Simulation summary

amorphous In-Ga-Zn oxide (In:Ga:Zn = 1:4:1), Ga atom (bonded to 5 O; 3.43 Å from the defect) at an O vacancy (charge 0; the missing O was bonded to 1 In and 3 Ga; nearest metals Ga at 1.5 Å, Ga at 2.0 Å, Ga at 2.4 Å, In at 2.5 Å and Ga at 3.2 Å)
functional: r²SCAN
remark: not checked against measurements; a learned potential made the glass; with the core hole its sign may differ
initial-state ΔBE(Ga 1s) vs. the Ga mean in the defect-free film: 0.27 eV
Ga 1s binding energy shift in the initial-state approximation, relative to the same atom without the defect: 0.20 eV

amorphous In-Ga oxide (In:Ga = 1:1), Ga atom (bonded to 5 O; 3.45 Å from the defect) at interstitial H (charge -1; as H on metal; nearest metals In at 1.8 Å, In at 2.1 Å, Ga at 2.7 Å, In at 3.2 Å and Ga at 3.4 Å)
functional: r²SCAN
remark: not checked against measurements; a learned potential made the glass; usually not the lowest form at this charge; includes a lasting rearrangement of the glass; without the cell's charged background, about 0.2 eV higher per unit of positive charge; with the core hole its sign may differ
initial-state ΔBE(Ga 1s) vs. the Ga mean in the defect-free film: -0.38 eV
Ga 1s binding energy shift in the initial-state approximation, relative to the same atom without the defect: 0.02 eV